First-principles data

| crystal | method | remark | thermal conductivity at 300 K from Allen-Feldman theory [W/(m·K)] | thermal diffusivity at 300 K [mm²/s] |
|---|---|---|---|---|
| amorphous In2O3–SnO2–SiO2–WO3 (46 mol% In2O3, 33.6 mol% SnO2, 11.7 mol% SiO2, 8.8 mol% WO3) | r2SCAN+rVV10 | a learned potential made the glass; this method failed its lab check; its conductivities tend to be low | 0.704 | 0.296 |
| amorphous SiO2–ZnO (70 mol% SiO2, 30 mol% ZnO) | r2SCAN+rVV10 | a learned potential made the glass; this method failed its lab check; its conductivities tend to be low | 0.713 | 0.383 |
| amorphous As11Sb50Se39 (at.%) | r2SCAN+rVV10 | a learned potential made the glass; this method failed its lab check; its conductivities tend to be low | 0.171 | 0.128 |
| amorphous C93H7 (2.408 g/cm3) | r2SCAN+rVV10 | a learned potential made the glass; this method failed its lab check; its conductivities tend to be low | 1.83 | 0.996 |
| amorphous SnO2–SiO2–In2O3 (60.2 mol% SnO2, 32.3 mol% SiO2, 7.5 mol% In2O3) | r2SCAN+rVV10 | a learned potential made the glass; this method failed its lab check; its conductivities tend to be low | 0.646 | 0.289 |
| amorphous Al53La47 oxide | r2SCAN+rVV10 | a learned potential made the glass; this method failed its lab check; its conductivities tend to be low | 0.782 | 0.364 |
| amorphous Ge32As32Se36 (at.%) | r2SCAN+rVV10 | a learned potential made the glass; this method failed its lab check; its conductivities tend to be low | 0.184 | 0.126 |
| amorphous Hf0.9Al0.05La0.05O0.78N0.78 | r2SCAN+rVV10 | a learned potential made the glass; this method failed its lab check; its conductivities tend to be low | 0.801 | 0.332 |
| amorphous SiO2–P2O5–BaO (63.2 mol% SiO2, 17 mol% P2O5, 19.9 mol% BaO) | r2SCAN+rVV10 | a learned potential made the glass; this method failed its lab check; its conductivities tend to be low | 0.569 | 0.329 |
| amorphous Ge28As41Se31 (at.%) | r2SCAN+rVV10 | a learned potential made the glass; this method failed its lab check; its conductivities tend to be low | 0.181 | 0.124 |
| amorphous Al0.55La0.23Mg0.22O1.25N0.09 | r2SCAN+rVV10 | a learned potential made the glass; this method failed its lab check; its conductivities tend to be low | 0.992 | 0.433 |
| amorphous Si89Al11 oxynitride with 65% N | r2SCAN+rVV10 | a learned potential made the glass; this method failed its lab check; its conductivities tend to be low | 1.30 | 0.630 |
| amorphous HfO2–Al2O3–SiO2 (80.9 mol% HfO2, 9.3 mol% Al2O3, 9.8 mol% SiO2) | r2SCAN+rVV10 | a learned potential made the glass; this method failed its lab check; its conductivities tend to be low | 0.813 | 0.326 |
| amorphous ZnO-SnO2 (molar ratio 78:22) | r2SCAN+rVV10 | a learned potential made the glass; this method failed its lab check; its conductivities tend to be low | 0.823 | 0.301 |
| amorphous La2O3–HfO2–ZrO2 (29.9 mol% La2O3, 48.1 mol% HfO2, 22.1 mol% ZrO2) | r2SCAN+rVV10 | a learned potential made the glass; this method failed its lab check; its conductivities tend to be low | 0.780 | 0.337 |
| amorphous SiO2–La2O3–Al2O3 (75 mol% SiO2, 16.2 mol% La2O3, 8.8 mol% Al2O3) | r2SCAN+rVV10 | a learned potential made the glass; this method failed its lab check; its conductivities tend to be low | 0.714 | 0.369 |